Relaxed structures from a DFT study of these cases:
- a 2-atom Ir cluster on hydroxylated monoclinic HfO2(-111), with 2.3 terminal OH and 2.3 bridging OH per nm²
- a single Ir adatom on hydroxylated monoclinic HfO2(-111), with 2.3 terminal OH and 2.3 bridging OH per nm²
- a 3-atom Ir cluster on hydroxylated monoclinic HfO2(-111), with 2.3 terminal OH and 2.3 bridging OH per nm²

They can include metastable forms and reference structures, such as a clean host or a free molecule. Learned potentials proposed many of the starting structures, and made any amorphous part.

A slab (H12Hf36Ir3O78, net moment 1 μB), relaxed in r2SCAN+rVV10 with the first 45 atoms held:
129
Lattice="11.8704 0 0 -4.9449 11.0328 0 0 0 29.8" pbc="T T F"
H 5.752 0.768 2.002
H 0.146 4.445 2.002
H 6.412 8.123 2.002
O 6.536 0.736 2.554
O 0.931 4.414 2.554
O 7.197 8.091 2.554
H 7.313 2.318 2.788
H 1.708 5.995 2.788
H -3.897 9.673 2.788
O 7.826 3.063 3.194
O 2.221 6.74 3.194
O -3.384 10.418 3.194
O 10.59 0.437 3.717
O 4.985 4.115 3.717
O -0.62 7.792 3.717
O 4.18 0.523 3.891
O -1.425 4.201 3.891
O 4.84 7.878 3.891
O 1.743 1.993 4.308
Hf 9.5 2.306 4.263
O 8.008 5.67 4.308
Hf 3.895 5.984 4.263
O 2.403 9.348 4.308
Hf -1.71 9.662 4.263
Hf 6.26 0.164 4.484
O 8.253 0.694 4.527
Hf 3.756 2.563 4.467
Hf 0.655 3.842 4.484
O 2.648 4.372 4.527
Hf -1.849 6.241 4.467
Hf 6.92 7.519 4.484
O -2.957 8.05 4.527
Hf 4.416 9.918 4.467
Hf 0.508 0.409 4.787
Hf 6.773 4.087 4.787
Hf 1.168 7.764 4.787
O 5.818 2.115 5.187
O 0.212 5.793 5.187
O 6.478 9.47 5.187
O -0.556 2.245 5.378
O 5.71 5.923 5.378
O 0.105 9.6 5.378
O 8.502 3.201 5.728
O 2.897 6.879 5.728
O -2.708 10.556 5.728
O 3.699 2.771 6.433
O -1.889 6.451 6.426
O 4.34 10.088 6.433
O 6.609 0.145 6.791
O 1.012 3.843 6.813
O 7.268 7.501 6.777
O 0.2 0.302 6.942
O 6.466 3.963 6.944
O 0.863 7.658 6.929
Hf 5.482 1.972 7.281
Hf -0.101 5.668 7.298
Hf 6.147 9.328 7.3
Hf 0.383 9.632 7.546
O 4.216 0.41 7.621
Hf -0.274 2.282 7.595
O -1.37 4.091 7.604
Hf 6.005 5.943 7.553
O 4.892 7.756 7.638
O 9.62 1.669 7.671
Hf 8.537 3.495 7.735
O 4.022 5.361 7.703
O -1.591 9.044 7.683
Hf 2.921 7.189 7.763
Hf -2.717 10.854 7.752
Hf 8.377 0.087 7.975
Hf 2.751 3.804 7.994
Hf -2.856 7.477 7.959
O 1.76 1.802 8.344
O 8.085 5.467 8.292
O 2.386 9.136 8.376
O 7.24 1.946 8.506
O 1.654 5.68 8.531
O -3.997 9.302 8.498
O 4.528 2.952 8.841
O -1.058 6.69 8.831
O 5.21 10.35 8.842
O -0.324 2.506 9.631
O 6.034 6.115 9.564
O 0.36 9.919 9.603
O 8.851 3.526 9.926
O -2.48 10.869 9.913
O -3.213 7.343 10.034
O 2.391 3.659 10.071
O 3.24 7.339 10.067
O 3.097 10.97 10.056
Hf 7.778 5.326 10.445
Hf 1.424 1.697 10.49
Hf 2.026 9.074 10.554
Hf 7.554 1.943 10.667
O 5.619 1.368 10.838
Hf 4.473 3.18 10.792
O 0 5.096 10.771
Hf 1.986 5.628 10.835
Hf -1.131 6.932 10.783
O 6.109 8.721 10.776
Hf -3.696 9.248 10.797
Hf 5.18 10.596 10.841
O 6.497 3.741 10.891
O 0.218 0.073 11.032
O 0.864 7.477 10.989
Hf -0.698 10.837 11.047
Hf -1.264 3.562 11.21
Hf 5.063 6.954 11.152
O 4.053 5.135 11.325
O 9.664 1.546 11.391
O -1.62 8.938 11.381
O -2.326 5.435 11.534
O 3.242 1.647 11.55
O 0.5 2.715 12.083
O 6.831 6.257 12.065
O 0.814 10.094 12.233
H 7.273 7.016 12.527
H 0.997 3.398 12.584
O 7.929 8.628 12.709
O 1.737 5.135 12.764
Ir 3.758 9.19 12.791
O 4.435 7.507 13.019
Ir 2.338 10.932 13.097
Ir 8.48 1.842 13.163
O 9.857 3.392 13.245
H 2.501 5.222 13.344
H -3.165 8.64 13.274
H 9.517 4.207 13.63
H 7.577 2.45 14.314

A slab (H12Hf36Ir3O78, net moment 1 μB), relaxed in PBEsol with the first 45 atoms held:
129
Lattice="11.8704 0 0 -4.9449 11.0328 0 0 0 29.8" pbc="T T F"
H 5.752 0.768 2.002
H 0.146 4.445 2.002
H 6.412 8.123 2.002
O 6.536 0.736 2.554
O 0.931 4.414 2.554
O 7.197 8.091 2.554
H 7.313 2.318 2.788
H 1.708 5.995 2.788
H -3.897 9.673 2.788
O 7.826 3.063 3.194
O 2.221 6.74 3.194
O -3.384 10.418 3.194
O 10.59 0.437 3.717
O 4.985 4.115 3.717
O -0.62 7.792 3.717
O 4.18 0.523 3.891
O -1.425 4.201 3.891
O 4.84 7.878 3.891
O 1.743 1.993 4.308
Hf 9.5 2.306 4.263
O 8.008 5.67 4.308
Hf 3.895 5.984 4.263
O 2.403 9.348 4.308
Hf -1.71 9.662 4.263
Hf 6.26 0.164 4.484
O 8.253 0.694 4.527
Hf 3.756 2.563 4.467
Hf 0.655 3.842 4.484
O 2.648 4.372 4.527
Hf -1.849 6.241 4.467
Hf 6.92 7.519 4.484
O -2.957 8.05 4.527
Hf 4.416 9.918 4.467
Hf 0.508 0.409 4.787
Hf 6.773 4.087 4.787
Hf 1.168 7.764 4.787
O 5.818 2.115 5.187
O 0.212 5.793 5.187
O 6.478 9.47 5.187
O -0.556 2.245 5.378
O 5.71 5.923 5.378
O 0.105 9.6 5.378
O 8.502 3.201 5.728
O 2.897 6.879 5.728
O -2.708 10.556 5.728
O 3.701 2.774 6.431
O -1.888 6.455 6.425
O 4.342 10.093 6.431
O 6.608 0.146 6.792
O 1.012 3.846 6.811
O 7.268 7.505 6.777
O 0.204 0.303 6.94
O 6.469 3.965 6.94
O 0.868 7.659 6.927
Hf 5.483 1.968 7.275
Hf -0.103 5.664 7.29
Hf 6.144 9.325 7.294
Hf 0.387 9.636 7.548
O 4.213 0.41 7.614
Hf -0.271 2.288 7.594
O -1.374 4.092 7.595
Hf 6.009 5.947 7.552
O 4.888 7.756 7.625
O 9.623 1.673 7.676
Hf 8.531 3.495 7.738
O 4.024 5.364 7.707
O -1.589 9.049 7.69
Hf 2.917 7.189 7.762
Hf -2.721 10.855 7.753
Hf 8.381 0.095 7.977
Hf 2.753 3.808 7.993
Hf -2.854 7.481 7.961
O 1.756 1.805 8.346
O 8.079 5.47 8.293
O 2.381 9.137 8.38
O 7.24 1.946 8.502
O 1.651 5.678 8.53
O -3.997 9.3 8.5
O 4.529 2.949 8.834
O -1.056 6.689 8.824
O 5.21 10.342 8.839
O -0.326 2.521 9.627
O 6.03 6.128 9.563
O 0.363 9.932 9.607
O 8.847 3.528 9.927
O -2.486 10.87 9.914
O -3.205 7.344 10.029
O 3.104 10.978 10.046
O 2.4 3.669 10.064
O 3.236 7.337 10.065
Hf 7.773 5.329 10.447
Hf 1.414 1.704 10.494
Hf 2.028 9.074 10.552
Hf 7.556 1.946 10.674
O 5.617 1.376 10.849
Hf 4.47 3.182 10.783
O 0 5.11 10.773
Hf 1.99 5.634 10.821
Hf -1.134 6.93 10.775
O 6.115 8.729 10.787
Hf -3.694 9.253 10.784
Hf 5.176 10.597 10.837
O 6.491 3.747 10.889
O 0.22 0.076 11.041
O 0.863 7.481 11.001
Hf -0.702 10.844 11.047
Hf -1.262 3.566 11.21
Hf 5.072 6.952 11.164
O 4.051 5.143 11.339
O 9.676 1.549 11.388
O -1.624 8.944 11.383
O 3.241 1.655 11.537
O -2.325 5.435 11.533
O 0.511 2.749 12.071
O 6.843 6.285 12.056
O 0.793 10.105 12.256
H 1.025 3.498 12.517
H 7.308 7.097 12.48
O 1.729 5.032 12.733
O 7.942 8.547 12.684
Ir 3.753 9.182 12.758
O 4.445 7.523 13.042
Ir 8.49 1.843 13.15
Ir 2.343 10.932 13.058
O 9.854 3.384 13.25
H -3.118 8.53 13.218
H 2.515 5.069 13.304
H 9.494 4.206 13.626
H 7.578 2.445 14.307

A slab (H12Hf36Ir3O78, net moment 1 μB), relaxed in rev-vdW-DF2 with the first 45 atoms held:
129
Lattice="11.8704 0 0 -4.9449 11.0328 0 0 0 29.8" pbc="T T F"
H 5.752 0.768 2.002
H 0.146 4.445 2.002
H 6.412 8.123 2.002
O 6.536 0.736 2.554
O 0.931 4.414 2.554
O 7.197 8.091 2.554
H 7.313 2.318 2.788
H 1.708 5.995 2.788
H -3.897 9.673 2.788
O 7.826 3.063 3.194
O 2.221 6.74 3.194
O -3.384 10.418 3.194
O 10.59 0.437 3.717
O 4.985 4.115 3.717
O -0.62 7.792 3.717
O 4.18 0.523 3.891
O -1.425 4.201 3.891
O 4.84 7.878 3.891
O 1.743 1.993 4.308
Hf 9.5 2.306 4.263
O 8.008 5.67 4.308
Hf 3.895 5.984 4.263
O 2.403 9.348 4.308
Hf -1.71 9.662 4.263
Hf 6.26 0.164 4.484
O 8.253 0.694 4.527
Hf 3.756 2.563 4.467
Hf 0.655 3.842 4.484
O 2.648 4.372 4.527
Hf -1.849 6.241 4.467
Hf 6.92 7.519 4.484
O -2.957 8.05 4.527
Hf 4.416 9.918 4.467
Hf 0.508 0.409 4.787
Hf 6.773 4.087 4.787
Hf 1.168 7.764 4.787
O 5.818 2.115 5.187
O 0.212 5.793 5.187
O 6.478 9.47 5.187
O -0.556 2.245 5.378
O 5.71 5.923 5.378
O 0.105 9.6 5.378
O 8.502 3.201 5.728
O 2.897 6.879 5.728
O -2.708 10.556 5.728
O 3.696 2.77 6.447
O -1.894 6.45 6.441
O 4.335 10.087 6.447
O 6.613 0.144 6.809
O 1.014 3.843 6.831
O 7.271 7.501 6.792
O 0.865 7.655 6.944
O 0.2 0.299 6.958
O 6.466 3.959 6.961
Hf 5.482 1.971 7.298
Hf -0.103 5.666 7.314
Hf 6.146 9.328 7.315
O 4.213 0.408 7.645
Hf -0.273 2.281 7.624
O -1.375 4.089 7.63
Hf 6.007 5.943 7.581
Hf 0.387 9.631 7.574
O 9.618 1.663 7.688
O 4.022 5.356 7.719
O 4.888 7.755 7.663
O -1.591 9.039 7.7
Hf 8.528 3.485 7.755
Hf 2.913 7.182 7.776
Hf -2.722 10.847 7.772
Hf 8.377 0.079 8.011
Hf 2.75 3.799 8.029
Hf -2.858 7.472 7.993
O 8.08 5.462 8.327
O 1.76 1.799 8.378
O 2.386 9.13 8.414
O 7.236 1.937 8.548
O -4.002 9.295 8.535
O 1.649 5.677 8.568
O 4.533 2.946 8.878
O -1.053 6.686 8.867
O 5.217 10.343 8.879
O 6.019 6.109 9.608
O 0.355 9.909 9.646
O -0.333 2.494 9.674
O 8.855 3.517 9.967
O -2.481 10.861 9.951
O 2.393 3.655 10.119
O -3.216 7.335 10.079
O 3.241 7.333 10.125
O 3.101 10.96 10.106
Hf 1.42 1.689 10.54
Hf 7.774 5.317 10.493
Hf 2.029 9.065 10.611
Hf 7.564 1.932 10.735
Hf 4.472 3.167 10.842
O -0.002 5.084 10.817
Hf -1.134 6.921 10.832
O 6.108 8.712 10.835
O 5.619 1.355 10.891
Hf 1.986 5.621 10.902
Hf -3.696 9.239 10.859
Hf 5.178 10.588 10.892
O 6.495 3.735 10.955
O 0.22 0.067 11.102
O 0.861 7.469 11.064
Hf -0.702 10.827 11.108
Hf 5.062 6.941 11.223
Hf -1.268 3.549 11.277
O 4.05 5.123 11.407
O -1.626 8.927 11.448
O 9.659 1.538 11.468
O 3.238 1.639 11.619
O -2.331 5.427 11.601
O 0.502 2.708 12.148
O 6.838 6.249 12.131
O 0.798 10.081 12.313
H 1.004 3.407 12.648
H 7.289 7.023 12.593
O 1.72 5.107 12.838
O 7.928 8.605 12.782
Ir 3.756 9.193 12.855
O 4.436 7.509 13.106
Ir 2.326 10.943 13.168
Ir 8.463 1.872 13.262
O 9.865 3.408 13.338
H 2.485 5.188 13.433
H -3.157 8.617 13.352
H 9.526 4.242 13.707
H 7.552 2.492 14.414
